r²SCAN run on Co₆DyGe₆ in P6/mmm, hexagonal (remark: 4f moments left out) finished: log moment slope with log volume = 8.03, hydrostatic bulk modulus = 144 GPa
r²SCAN run on Sn₂Pd₃Ni₃ in Pmmm, orthorhombic, 119Sn Mössbauer spectrum finished: isomer shift against CaSnO3 or SnO2 (Sn) = 1.54 mm/s, quadrupole splitting (Sn) = 0.05 mm/s, field gradient Vzz (Sn) = -0.57 ×10²¹ V/m², field gradient's asymmetry (Sn) = 0.78
r²SCAN run on LaRh2Si2 in I4/mmm finished: interband ε2 (3 eV) = 13, interband ε2 (5 eV) = 8.3
r²SCAN shifted to the HSE06 gap run on Rb4RhO5 in I4 finished: theoretical onset above band gap = 0.03 eV, onset of direct absorption at 10 per μm = 2.25 eV, direct absorption at 589 nm = 0.00 per μm, efficiency of an ideal solar cell 0.5 μm thick by direct absorption = 18.4 %
r²SCAN run on CaRhCu4 in F-43m finished: reflectance (450 nm) = 68 %, reflectance (550 nm) = 58 %, reflectance (633 nm) = 65 %, reflectance (650 nm) = 66 %
r²SCAN run on Al₂Zn₁₀Ca in Fmmm, orthorhombic finished: elastic constant (C44) = 71.4 GPa, elastic constant (C55) = 60.5 GPa, elastic constant (C66) = 55.2 GPa
r²SCAN+rVV10 run on CsMgSbS3 in P21/m finished: mean Bader basin volume (Cs) = 37.5 Å³, mean Bader basin volume (Sb) = 22.9 Å³, mean Bader basin volume (Mg) = 6.2 Å³, mean Bader basin volume (S) = 34.7 Å³
r²SCAN+rVV10 run on ZnYb₂Se₄ in Fd3̄m, cubic finished: states at the Fermi level = 0.38 per eV per atom